First-principles data

* MgMo2O4 (Cm, monoclinic): r2SCAN+U electrons per atom (filled shells, Mo 4d) 4.1, band centre from the valence band top (filled shells, Mo 4d) -3.48 eV, electrons per atom (filled shells, O 2p) 5.1, band centre from the valence band top (filled shells, O 2p) -4.53 eV
* ScPt2Sn (Fm-3m): DFT-r2SCAN electrons per atom (filled shells, Sc 3d) 1.8, band centre from the Fermi level (filled shells, Sc 3d) -3.12 eV, electrons per atom (filled shells, Pt 5d) 9.1, band centre from the Fermi level (filled shells, Pt 5d) -3.63 eV, electrons per atom (filled shells, Sn 5s) 1.4, band centre from the Fermi level (filled shells, Sn 5s) -8.55 eV
* Nb3Ru4Ge (R-3m, rhombohedral): DFT-r2SCAN electrons per atom (filled shells, Ge 4p) 2.8, band centre from the Fermi level (filled shells, Ge 4p) -4.88 eV
* rhombohedral AgTaO3 (R3c, rhombohedral): DFT-r2SCAN electrons per atom (filled shells, Ag 4d) 9.9, band centre from the valence band top (filled shells, Ag 4d) -1.24 eV, electrons per atom (filled shells, Ta 5d) 2.3, band centre from the valence band top (filled shells, Ta 5d) -4.59 eV, electrons per atom (filled shells, O 2p) 5.0, band centre from the valence band top (filled shells, O 2p) -3.14 eV
* LaPdPtIn (R3m): DFT-r2SCAN electrons per atom (filled shells, La 5d) 2.0, band centre from the Fermi level (filled shells, La 5d) -2.73 eV, electrons per atom (filled shells, La 4f) 0.2, band centre from the Fermi level (filled shells, La 4f) -2.31 eV, electrons per atom (filled shells, Pd 4d) 9.3, band centre from the Fermi level (filled shells, Pd 4d) -3.13 eV
* CaScAs (P4/nmm, tetragonal): DFT-r2SCAN electrons per atom (filled shells, Sc 3d) 2.0, band centre from the Fermi level (filled shells, Sc 3d) -1.21 eV, electrons per atom (filled shells, As 4s) 1.7, band centre from the Fermi level (filled shells, As 4s) -11.01 eV, electrons per atom (filled shells, As 4p) 4.5, band centre from the Fermi level (filled shells, As 4p) -3.01 eV
* Li6UO6 (R-3m, rhombohedral): DFT-r2SCAN electrons per atom (filled shells, U 6d) 1.8, band centre from the valence band top (filled shells, U 6d) -3.05 eV, electrons per atom (filled shells, U 5f) 2.5, band centre from the valence band top (filled shells, U 5f) -1.68 eV, electrons per atom (filled shells, O 2p) 5.0, band centre from the valence band top (filled shells, O 2p) -1.80 eV
* NaNb4(PO4)6 (R-3, rhombohedral): DFT-r2SCAN electrons per atom (filled shells, Nb 4d) 2.6, band centre from the valence band top (filled shells, Nb 4d) -6.15 eV, electrons per atom (filled shells, P 3p) 1.0, band centre from the valence band top (filled shells, P 3p) -8.69 eV, electrons per atom (filled shells, O 2p) 4.9, band centre from the valence band top (filled shells, O 2p) -6.34 eV
* Y2AuZn2 (C2/m, monoclinic): DFT-r2SCAN electrons per atom (filled shells, Y 4d) 2.3, band centre from the Fermi level (filled shells, Y 4d) -1.88 eV, electrons per atom (filled shells, Au 5d) 9.6, band centre from the Fermi level (filled shells, Au 5d) -5.11 eV, electrons per atom (filled shells, Zn 3d) 9.9, band centre from the Fermi level (filled shells, Zn 3d) -7.34 eV
* Ra4Cu2Sc2O9 (Fmmm, orthorhombic): r2SCAN+U electrons per atom (filled shells, Cu 3d) 9.3, band centre from the valence band top (filled shells, Cu 3d) -3.70 eV, electrons per atom (filled shells, Sc 3d) 1.3, band centre from the valence band top (filled shells, Sc 3d) -2.11 eV, electrons per atom (filled shells, O 2p) 5.2, band centre from the valence band top (filled shells, O 2p) -1.69 eV
* TeS7Br2 (Pnma, orthorhombic): r2SCAN+rVV10 electrons per atom (filled shells, Te 5s) 1.9, band centre from the valence band top (filled shells, Te 5s) -11.00 eV, electrons per atom (filled shells, Te 5p) 3.2, electrons per atom (filled shells, S 3p) 4.1, electrons per atom (filled shells, Br 4p) 5.4, band centre from the valence band top (filled shells, Br 4p) -1.64 eV
* LiInSnCl4 (P2_1/m, monoclinic): r2SCAN+rVV10 electrons per atom (filled shells, Cl 3p) 5.5, band centre from the valence band top (filled shells, Cl 3p) -2.71 eV
* SiO2 (Cmce, orthorhombic): DFT-r2SCAN electrons per atom (filled shells, Si 3p) 0.9, band centre from the valence band top (filled shells, Si 3p) -4.78 eV, electrons per atom (filled shells, O 2p) 5.2, band centre from the valence band top (filled shells, O 2p) -2.88 eV
* NaBiIn2Br6 (P21/c): r2SCAN+rVV10 electrons per atom (filled shells, Bi 6s) 2.0, band centre from the valence band top (filled shells, Bi 6s) -10.16 eV, electrons per atom (filled shells, Bi 6p) 2.0, electrons per atom (filled shells, In 5s) 2.0, band centre from the valence band top (filled shells, In 5s) -2.18 eV, electrons per atom (filled shells, In 5p) 0.8
* Co2IrSb6 (P-31m, trigonal): DFT-r2SCAN electrons per atom (filled shells, Co 3d) 8.1, band centre from the Fermi level (filled shells, Co 3d) -1.55 eV, electrons per atom (filled shells, Ir 5d) 8.2, band centre from the Fermi level (filled shells, Ir 5d) -2.82 eV, electrons per atom (filled shells, Sb 5s) 1.7, band centre from the Fermi level (filled shells, Sb 5s) -9.18 eV
* C14H7NaO8 (P-1, triclinic): r2SCAN+rVV10 electrons per atom (filled shells, H 1s) 0.6, band centre from the valence band top (filled shells, H 1s) -6.17 eV, electrons per atom (filled shells, C 2p) 2.5, band centre from the valence band top (filled shells, C 2p) -5.19 eV, electrons per atom (filled shells, O 2p) 4.6, band centre from the valence band top (filled shells, O 2p) -3.72 eV
* Ba2SrUO6 (R-3, rhombohedral): DFT-r2SCAN electrons per atom (filled shells, Ba 5p) 5.9, band centre from the valence band top (filled shells, Ba 5p) -10.81 eV, electrons per atom (filled shells, U 6d) 1.8, band centre from the valence band top (filled shells, U 6d) -2.67 eV, electrons per atom (filled shells, U 5f) 2.5, band centre from the valence band top (filled shells, U 5f) -1.52 eV
* Tl2MgBrCl3 (Immm, orthorhombic): r2SCAN+rVV10 electrons per atom (filled shells, Tl 6s) 2.0, band centre from the valence band top (filled shells, Tl 6s) -3.26 eV, electrons per atom (filled shells, Tl 6p) 0.7, electrons per atom (filled shells, Br 4p) 5.5, band centre from the valence band top (filled shells, Br 4p) -2.01 eV, electrons per atom (filled shells, Cl 3p) 5.6
* CuHgInTe3 (Cm, monoclinic): r2SCAN+rVV10 electrons per atom (filled shells, In 5p) 1.7, electrons per atom (filled shells, Te 5s) 1.8, band centre from the Fermi level (filled shells, Te 5s) -11.75 eV, electrons per atom (filled shells, Te 5p) 4.6, band centre from the Fermi level (filled shells, Te 5p) -3.16 eV
* Cu4GaSn (Cmcm, orthorhombic): DFT-r2SCAN electrons per atom (filled shells, Cu 3d) 9.7, band centre from the Fermi level (filled shells, Cu 3d) -3.48 eV, electrons per atom (filled shells, Ga 4s) 1.4, band centre from the Fermi level (filled shells, Ga 4s) -6.98 eV, electrons per atom (filled shells, Ga 4p) 2.7, band centre from the Fermi level (filled shells, Ga 4p) -3.90 eV
* C28H20N2O4 (P-1): r2SCAN+rVV10 electrons per atom (filled shells, N 2p) 3.3, band centre from the valence band top (filled shells, N 2p) -3.64 eV
* La7BCl12 (R-3): r2SCAN+rVV10 electrons per atom (filled shells, La 5d) 1.7, band centre from the Fermi level (filled shells, La 5d) -3.29 eV, electrons per atom (filled shells, La 4f) 0.2, band centre from the Fermi level (filled shells, La 4f) -3.29 eV, electrons per atom (filled shells, B 2p) 2.4, band centre from the Fermi level (filled shells, B 2p) -1.12 eV
* Mg8AgAu2 (C2/m): DFT-r2SCAN electrons per atom (filled shells, Ag 4d) 9.9, band centre from the Fermi level (filled shells, Ag 4d) -5.15 eV, electrons per atom (filled shells, Au 5d) 9.8, band centre from the Fermi level (filled shells, Au 5d) -5.40 eV
* CsAu2AsS4 (I222, orthorhombic): r2SCAN+rVV10 electrons per atom (filled shells, Cs 5p) 6.0, band centre from the valence band top (filled shells, Cs 5p) -7.66 eV, electrons per atom (filled shells, Au 5d) 9.6, band centre from the valence band top (filled shells, Au 5d) -3.02 eV, electrons per atom (filled shells, As 4s) 1.4, band centre from the valence band top (filled shells, As 4s) -13.14 eV
* CrPd9Sb2 (P4/mmm, tetragonal): DFT-r2SCAN electrons per atom (filled shells, Sb 5p) 3.0, band centre from the Fermi level (filled shells, Sb 5p) -4.92 eV
* Ti4C2ON (R-3m): DFT-r2SCAN electrons per atom (filled shells, N 2p) 4.2, band centre from the Fermi level (filled shells, N 2p) -4.94 eV
* Ag2CuBrCl3 (R-3m, rhombohedral): r2SCAN+U electrons per atom (filled shells, Ag 4d) 9.8, band centre from the Fermi level (filled shells, Ag 4d) -2.44 eV, electrons per atom (filled shells, Cu 3d) 9.7, band centre from the Fermi level (filled shells, Cu 3d) -2.09 eV, electrons per atom (filled shells, Br 4p) 5.4, band centre from the Fermi level (filled shells, Br 4p) -2.74 eV
* InZrF5 (P2_1/c, monoclinic): DFT-r2SCAN electrons per atom (filled shells, In 5s) 1.8, band centre from the valence band top (filled shells, In 5s) -1.19 eV, electrons per atom (filled shells, In 5p) 0.5, band centre from the valence band top (filled shells, In 5p) -3.66 eV, electrons per atom (filled shells, Zr 4d) 1.5, band centre from the valence band top (filled shells, Zr 4d) -5.67 eV
* CaY (P3m1, trigonal): DFT-r2SCAN electrons per atom (filled shells, Y 4d) 2.1, band centre from the Fermi level (filled shells, Y 4d) -0.88 eV
* K2TiTeO6 (R3, rhombohedral): DFT-r2SCAN electrons per atom (filled shells, Te 5p) 1.2, band centre from the valence band top (filled shells, Te 5p) -4.59 eV, electrons per atom (filled shells, O 2p) 5.0, band centre from the valence band top (filled shells, O 2p) -1.67 eV
* Ca3InBi2N (Immm, orthorhombic): r2SCAN+rVV10 electrons per atom (filled shells, In 5s) 1.1, band centre from the Fermi level (filled shells, In 5s) -5.85 eV, electrons per atom (filled shells, In 5p) 1.6, band centre from the Fermi level (filled shells, In 5p) -3.47 eV, electrons per atom (filled shells, Bi 6s) 1.8, band centre from the Fermi level (filled shells, Bi 6s) -10.37 eV
* NaSn2 (C2/m, monoclinic): DFT-r2SCAN electrons per atom (filled shells, Sn 5s) 1.5, band centre from the valence band top (filled shells, Sn 5s) -7.16 eV, electrons per atom (filled shells, Sn 5p) 2.8, band centre from the valence band top (filled shells, Sn 5p) -2.46 eV